DFT results

* CuAu-ordered AlGaAs₂ in P4̄m2, arsenic-site phosphorus, 1/16 substitution: DFT-PBEsol a-axis lattice constant 4.002 Å, c-axis lattice parameter 5.655 Å, mean dopant–neighbour distance over the 4 closest atoms 2.384 Å, ΔV_atom/V_atom -0.729 %